{"compound": "silver palladium fluoride AgPdF₆", "space_group": "No. 2", "system": "(100)-oriented surface, F termination above 2 F, from the bulk band edges", "method": "r2SCAN", "ionization potential [eV]": 8.92}
{"compound": "jacobsite (MnFe₂O₄)", "system": "(110)-oriented surface, half a plane of Fe termination above O, from the bulk band edges", "method": "r²SCAN+U", "ionization potential [eV]": 5.62}
{"compound": "Pr₄NS₃Cl₃(112̄0) surface", "space_group": "No. 186", "system": "Cl (out of PrSCl) termination above PrS (out of PrSCl) and Pr₂NSCl, from the bulk band edges", "method": "r2SCAN", "remark": "4f levels left out", "ionization potential [eV]": 6.04}
{"compound": "cadmium zinc selenide CdZn₂Se₃", "space_group": "No. 9", "system": "(101)-oriented surface, Se termination above CdZn₂Se, from the bulk band edges", "method": "HSE06", "ionization potential [eV]": 6.19}
{"compound": "rubidium selenide Rb₂Se₂", "space_group": "No. 189", "system": "(112̄0)-oriented surface, Rb termination above 2 Rb and 6 Se, from the bulk band edges", "method": "r²SCAN+rVV10", "ionization potential [eV]": 2.79}
{"compound": "erbium platinum antimonide ErPtSb", "space_group": "No. 216", "system": "(100)-oriented surface, Pt termination above ErSb, from the bulk band edges", "method": "HSE06", "remark": "4f levels left out", "ionization potential [eV]": 4.21}
{"compound": "La₅Si₃N₉(111) surface", "space_group": "No. 64", "system": "N termination above N (out of SiN), Si, half a plane of N, Si (out of SiN), LaN, N, N and La, from the bulk band edges", "method": "r2SCAN", "ionization potential [eV]": 4.01}
{"compound": "orthorhombic perovskite CaHfO₃(010) surface", "system": "CaO termination above O, from the bulk band edges", "method": "HSE06", "ionization potential [eV]": 5.63}
{"compound": "Ti2O(PO4)2", "space_group": "P-1", "system": "(100) surface, ending in O over O, from the bulk band edges", "method": "HSE06", "ionization potential [eV]": 9.99}
{"compound": "barium calcium bismuth oxide Ba₃CaBi₂O₉", "space_group": "No. 164", "system": "(0001)-oriented surface, half a plane of Ca termination above Ba, from the bulk band edges", "method": "r2SCAN", "ionization potential [eV]": 3.65}
{"compound": "BeCdSn2P4", "space_group": "I-4", "system": "(001) surface, ending in half a plane of P over CdSn, from the bulk band edges", "method": "HSE06", "ionization potential [eV]": 5.60}
{"compound": "CdAl4Sb4S", "space_group": "R3m", "system": "(11-20) surface, ending in CdAl4Sb4S over CdAl4Sb4S, from the bulk band edges", "method": "r²SCAN+rVV10", "ionization potential [eV]": 5.06}
{"compound": "skutterudite IrP₃(310) surface", "system": "half a plane of Ir termination above P, from the bulk band edges", "method": "HSE06", "ionization potential [eV]": 4.19}
{"compound": "TiS3", "space_group": "P21/m", "system": "(10-1) surface, ending in S over 2 S, from the bulk band edges", "method": "r²SCAN+rVV10", "ionization potential [eV]": 5.47}
{"compound": "FeVO₄·H₂O(010) surface", "space_group": "No. 2", "system": "H (out of OH) termination above O, H, O (out of OH) and Fe, from the bulk band edges", "method": "r²SCAN+U", "ionization potential [eV]": 7.00}
{"compound": "half-Heusler YPtSb(100) surface", "system": "Pt termination above YSb, from the bulk band edges", "method": "r2SCAN", "ionization potential [eV]": 4.19}